First-principles data

- Hf4NiCuAs2 (Pm): r2SCAN quadrupole coupling size (Cu) 19.3 MHz, highest NQR line (Cu) 10.7 MHz
- Pd₆VSb (P4/mmm, tetragonal): r2SCAN quadrupole coupling size (Sb) 16.7 MHz, highest NQR line (Sb) 5.02 MHz
- Co5GaAl2B2 (P4/mbm): r2SCAN quadrupole coupling size (Al) 3.64 MHz, highest NQR line (Al) 1.03 MHz, field gradient Vzz (B) -0.55 ×10²¹ V/m², field gradient's asymmetry (B) 0.61, quadrupole coupling size (B) 0.536 MHz, highest NQR line (B) 0.284 MHz
- GaZnAu₂Mg (P3m1, trigonal): r2SCAN quadrupole coupling size (Zn) 20.5 MHz, highest NQR line (Zn) 6.16 MHz, field gradient Vzz (Ga) -8.13 ×10²¹ V/m², field gradient's asymmetry (Ga) 0.00, quadrupole coupling size (Ga) 33.6 MHz, highest NQR line (Ga) 16.8 MHz
- CaCuSi3 (I4mm): r2SCAN quadrupole coupling size (Cu) 10.3 MHz, highest NQR line (Cu) 5.14 MHz
- Sr4SCl6 (P42/nmc): r2SCAN+rVV10 quadrupole coupling size (S) 2.14 MHz, highest NQR line (S) 1.07 MHz
- In₃PdSr₃Ge₂ (P6̄2m, hexagonal): r2SCAN quadrupole coupling size (In) 184 MHz, highest NQR line (In) 30.5 MHz, field gradient Vzz (Ge) -17.3 ×10²¹ V/m², field gradient's asymmetry (Ge) 0.00, quadrupole coupling size (Ge) 81.8 MHz, highest NQR line (Ge) 13.6 MHz
- GaBiF₆ (R3̄, rhombohedral): r2SCAN quadrupole coupling size (Ga) 2.31 MHz, highest NQR line (Ga) 1.15 MHz, field gradient Vzz (F) 10.9 ×10²¹ V/m², field gradient's asymmetry (F) 0.27
- Ru₃HfSc₂Si₃ (Amm2, orthorhombic): r2SCAN quadrupole coupling size (Hf) 364 MHz, highest NQR line (Hf) 73.5 MHz
- CrMgCa₂N₄ (Pmn2₁, orthorhombic): r2SCAN quadrupole coupling size (Mg) 3.00 MHz, highest NQR line (Mg) 0.884 MHz, field gradient Vzz (Cr) 2.89 ×10²¹ V/m², field gradient's asymmetry (Cr) 0.69, quadrupole coupling size (Cr) 10.5 MHz, highest NQR line (Cr) 5.64 MHz
- ordered SnI₁.₅Br₀.₅ (P3̄m1, trigonal): r2SCAN+rVV10 quadrupole coupling size (Br) 22.5 MHz, highest NQR line (Br) 11.3 MHz
- ordered Ba₀.₅Sr₀.₅CdOS (P3m1, trigonal): r2SCAN quadrupole coupling size (Sr) 79.9 MHz, highest NQR line (Sr) 13.3 MHz
- ScNiKCl₆ (P312, trigonal): r2SCAN+U+rVV10 quadrupole coupling size (Ni) 0.373 MHz, highest NQR line (Ni) 0.186 MHz, field gradient Vzz (Sc) 0.35 ×10²¹ V/m², field gradient's asymmetry (Sc) 0.00, quadrupole coupling size (Sc) 1.87 MHz, highest NQR line (Sc) 0.400 MHz
- CeNbGe3 (P63/mmc): r2SCAN quadrupole coupling size (Ge) 19.2 MHz, highest NQR line (Ge) 3.18 MHz
- Zn₇PdBa₂ (P4̄m2, tetragonal): r2SCAN quadrupole coupling size (Pd) 75.2 MHz, highest NQR line (Pd) 22.6 MHz
- Ir₅MoSc₂B₂ (P4/mbm, tetragonal): r2SCAN quadrupole coupling size (Mo) 1.29 MHz, highest NQR line (Mo) 0.387 MHz, field gradient Vzz (B) -0.45 ×10²¹ V/m², field gradient's asymmetry (B) 0.58, quadrupole coupling size (B) 0.437 MHz, highest NQR line (B) 0.231 MHz
- BiCoSc₃ (P2₁/m, monoclinic): r2SCAN quadrupole coupling size (Bi) 146 MHz, highest NQR line (Bi) 22.3 MHz
- InNiSr (C2/m, monoclinic): r2SCAN quadrupole coupling size (Ni) 9.80 MHz, highest NQR line (Ni) 4.91 MHz, field gradient Vzz (In) 10.5 ×10²¹ V/m², field gradient's asymmetry (In) 0.06, quadrupole coupling size (In) 196 MHz, highest NQR line (In) 32.6 MHz
- CdCu₂Cs₂Br₆ (C2/m, monoclinic): r2SCAN+rVV10 quadrupole coupling size (Cu) 54.5 MHz, highest NQR line (Cu) 27.2 MHz, field gradient Vzz (Cd) 2.46 ×10²¹ V/m², field gradient's asymmetry (Cd) 0.16
- FeRh2Zn (P4/mmm): r2SCAN quadrupole coupling size (Zn) 0.719 MHz, highest NQR line (Zn) 0.216 MHz
- BaZnOTe (Cmcm): r2SCAN+rVV10 quadrupole coupling size (Zn) 5.69 MHz, highest NQR line (Zn) 1.59 MHz, field gradient Vzz (O) 7.06 ×10²¹ V/m², field gradient's asymmetry (O) 0.12, quadrupole coupling size (O) 4.37 MHz, highest NQR line (O) 1.31 MHz
- CoAc₂LiO₆ (I4/mmm, tetragonal): r2SCAN+U quadrupole coupling size (Co) 169 MHz, highest NQR line (Co) 35.9 MHz, field gradient Vzz (Ac) -6.06 ×10²¹ V/m², field gradient's asymmetry (Ac) 0.19
- LiLaC₂N₄ (P2₁/m, monoclinic): r2SCAN quadrupole coupling size (La) 61.3 MHz, highest NQR line (La) 13.0 MHz
- Ga₆InZn₂ (C2/m, monoclinic): r2SCAN quadrupole coupling size (In) 147 MHz, highest NQR line (In) 24.2 MHz